## ordered Zn₀.₅Mg₀.₅ in R3̄m
DFT-r2SCAN results
lowest optical phonon at the zone centre (negative if imaginary): 74.91 cm⁻¹

## Ca₂Cl₂FH in P4̄m2
optPBE-vdW results
bulk modulus: 49 GPa